According to transition-state theory on optB88-vdW//r²SCAN+rVV10, the reaction Hf(NMe2)4 → C8H23HfN4* + H* (by C-H scission; Hf(NMe2)4 = tetrakis(dimethylamido)hafnium) at a full inhibitor layer of butanethiol (bound by BuSH → C4H9S* + ½ H2; 5.9 per nm²), less one molecule per cell, on bare Cu(100) (1.01 nm² cell, gas at 10 Pa) (remark: not checked against measurements; a higher saddle may lie on the way; the reference layer relaxed to a lower form; with estimated vibrations) has a k_B T² d ln k/dT for the reaction from the adsorbed state at 250 °C of 2.67 eV, a log10[k(250 °C)/s⁻¹] for the adsorbed precursor state reacting of -15.9 and a log10 of the reaction probability at 250 °C of -27.0.

At the transition-state theory on r²SCAN+rVV10 level, the reaction O-H* + Hf(NMe2)4 → O-Hf(NMe2)3* + HNMe2 (Hf(NMe2)4 = tetrakis(dimethylamido)hafnium) at a full inhibitor layer of (3-aminopropyl)triethoxysilane (bound by APTES + H* → SiC7H18NO2* + C2H6O; 1.7 per nm²), less one molecule per cell, on a-HfO2 with a surface OH coverage of 6.7 per nm² (supercell area 1.19 nm², p_gas = 10 Pa) (remark: not checked against measurements; one patch of a glass that a learned potential made; the reference layer relaxed to a lower form; with estimated vibrations) shows a k_B T² d ln k/dT for the reaction from the adsorbed state at 250 °C of 0.35 eV, a log10 of the prefactor of the reaction from the adsorbed state in s⁻¹ at 250 °C of 13.1, a log10[k(250 °C)/s⁻¹] for the adsorbed precursor state reacting of 9.7, a log k_b (base 10, backward reaction, s⁻¹) at 250 °C of 8.4 and a log10 of the reaction probability at 250 °C of 0.0.

At the transition-state theory on optB88-vdW//r²SCAN+rVV10 level, the reaction MoCl5 → MoCl4* + Cl* at a full inhibitor layer of benzaldehyde (bound by benzaldehyde → benzaldehyde*; 2.2 per nm²), less one molecule per cell, on bare TiN(100) (1.78 nm² cell, gas at 10 Pa) (remark: not checked against measurements; an unconfirmed saddle; its electronic state is in doubt; other bonds change too; the inhibitors move aside, over an unknown barrier; with estimated vibrations) shows a k_B T² d ln k/dT for the reaction from the adsorbed state at 400 °C of 0.72 eV, a log10[k(400 °C)/s⁻¹] for the adsorbed precursor state reacting of 7.8, a log k_b (base 10, backward reaction, s⁻¹) at 400 °C of 7.1 and a log10 of the forward rate per site in s⁻¹ at 400 °C, ignoring the reverse reaction of 4.1.

At the transition-state theory on ωB97M-V//r²SCAN+rVV10 level, the reaction AlH3(NMe3) → AlH3* + NMe3 (AlH3(NMe3) = trihydrido(trimethylamine)aluminium) at a full inhibitor layer of (dimethylamino)trimethylsilane (bound by SiMe3(NMe2) + H* → SiC3H9* + C2H7N; 2.8 per nm²), less one molecule per cell, on amorphous SiO2 with 4.1 OH per nm² (1.45 nm² cell, gas at 10 Pa) (remark: not checked against measurements; from a constrained structure, not a true saddle; one patch of a glass that a learned potential made; the products lie above the transition state; the slab has a lower form; with estimated vibrations) shows a k_B T² d ln k/dT for the reaction from the adsorbed state at 250 °C of 0.49 eV, a log10[k(250 °C)/s⁻¹] for the adsorbed precursor state reacting of 8.0 and a log10 of the reaction probability at 250 °C of -4.9.